Simulation summary

At the PBEsol (partly with r2SCAN force constants) + T-matrix and Boltzmann transport level, the Zr(C) defect in 4H-SiC (4H, C(k) site, q = +2, off-center Zr, no phonon-carrier scattering, n_def = 1×10²⁰ cm⁻³, orientational average) (remark: the same calculation in r2SCAN missed its lab check on dopants that give free carriers; from a small supercell, whose images affect the defect strongly) shows a κL (300 K, defect mass perturbation only) of 168 W m-1 K-1.